| crystal | symmetry | method | result |
|---|---|---|---|
| La$_{4}$Y$_{3}$ScSe$_{8}$ | #166 | r2SCAN+rVV10 | unscreened Drude ħω_p 5.02 eV; unscreened plasma energy (minimum over polarisation directions) 4.93 eV; position of the lowest plasmon resonance 11.62 eV; plasmonic quality factor −ε$_{1}$/ε$_{2}$ at 633 nm 0.90; solar absorptance at zero transmittance 39 %; visible light transmittance of a 10 nm film 72 % |
| PbCl2-type YbH$_{2}$ | - | DFT (r2SCAN) | C$_{44}$ 35.7 GPa; C$_{55}$ 44.6 GPa; C$_{66}$ 41.0 GPa |
| CdFeTi(PO4)3 | R3c | r2SCAN+U | zz component of the Cd electric-field-gradient tensor in its principal axis system -9.00 ×10²¹ V/m²; EFG asymmetry parameter η at the Cd site 0.00; zz component of the Fe electric-field-gradient tensor in its principal axis system 1.50 ×10²¹ V/m²; EFG asymmetry parameter η at the Fe site 0.00; zz component of the Ti electric-field-gradient tensor in its principal axis system 0.12 ×10²¹ V/m²; EFG asymmetry parameter η at the Ti site 0.00 |
| CuHg$_{2}$GaS$_{4}$ | #82 | r2SCAN shifted to the HSE06 gap | computed E$_{onset}$ − E$_{g}$ 0.01 eV; lowest photon energy with direct absorption coefficient α$_{dir}$ ≥ 10 μm⁻¹ 2.31 eV; 589 nm absorption coefficient due to k-conserving transitions 8.9 per μm; theoretical maximum power conversion efficiency of a 0.5 μm thick solar cell from direct absorption 30.8 % |
| Ag$_{2}$FeGeS$_{4}$ | #82 | DFT (r2SCAN) | m$_{e}$* in the ab plane 3.9 mₑ; c-axis electron effective mass 1.1 mₑ |
| Sc$_{6}$SiTe$_{3}$Se$_{2}$ | #12 | DFT (r2SCAN) | compression modulus 73 GPa |
| TaMo$_{9}$ | #11 | DFT (r2SCAN) | average atomic basin volume of tantalum from Bader analysis 15.0 Å^3; average atomic basin volume of molybdenum from Bader analysis 15.9 Å^3 |
| RbFeSi$_{3}$O$_{8}$ | #2 | r2SCAN+U | per-atom electron population of the occupied O(2p) states 5.2; VBM-referenced center of mass of the occupied O 2p partial DOS -2.72 eV |